DFT results

r2SCAN meta-GGA run on (010) orthorhombic intermetallic Y₂Co₂In surface (space group Cmmm), a half layer of In termination above Y finished: surface energy = 1.15 J/m2
r2SCAN meta-GGA run on (100) monoclinic intermetallic Y₃Ni₄Al₂ surface (space group C2/m), a half layer of Y termination above Ni finished: surface energy = 1.42 J/m2
r2SCAN meta-GGA run on Y4Si2O7S3 (space group I41/amd), (101) surface, ending in half a plane of S over Si finished: surface energy = 0.96 J/m2
r2SCAN meta-GGA run on La3In5 (space group Cmcm), (111) surface, ending in La over La and 2 In finished: surface energy = 0.84 J/m2
r2SCAN meta-GGA run on calcium-intercalated graphite (CaC₆), (0001) surface, a half layer of Ca termination above 6 C finished: surface energy = 0.67 J/m2
r²SCAN+U run on Sr4Mn3O10 (space group Cmce), (001) surface, ending in half a plane of O over SrMnO2 finished: surface energy = 1.00 J/m2
r2SCAN meta-GGA run on Hf2Al (space group I4/mcm), (100) surface, ending in Hf over Al finished: surface energy = 2.19 J/m2
r2SCAN meta-GGA run on SnGe2Si (space group I-42d), (001) surface, ending in half a plane of Ge over SnSi finished: surface energy = 1.07 J/m2
r2SCAN meta-GGA run on (100) tetragonal perovskite TiSnO₃ surface, a half layer of SnO termination above TiO₂ finished: surface energy = 0.71 J/m2
r2SCAN meta-GGA run on orthorhombic Sc₂Nb₃Ge₄ (scandium niobium germanide) (space group Pnma), (001) surface, Nb termination above 2 Ge finished: surface energy = 1.95 J/m2
r2SCAN meta-GGA run on Zr2Ta3Ir (space group P63/mmc), (10-10) surface, ending in Zr2Ta over 2 Ta finished: surface energy = 2.52 J/m2
r2SCAN meta-GGA run on Cu3Ta7O19 (space group P63/m), (0001) surface, ending in half a plane of O over O finished: surface energy = 1.54 J/m2
r2SCAN meta-GGA run on GdBe13 (space group Fm-3c), (100) surface, ending in half a plane of Gd over 2 Be finished: surface energy = 2.26 J/m2
r2SCAN meta-GGA run on (100) orthorhombic intermetallic BaAu surface (space group Pnma), Ba termination above Au finished: surface energy = 0.60 J/m2
r2SCAN meta-GGA run on (100) tetragonal intermetallic YCu₂Sn₂ surface (space group P4/nmm), YCu₂Sn₂ termination above YCu₂Sn₂ finished: surface energy = 0.96 J/m2
r2SCAN meta-GGA run on orthorhombic Th₂FeB₁₀ (thorium iron boride) (space group Pbam), (201) surface, 2 B termination above B finished: surface energy = 1.98 J/m2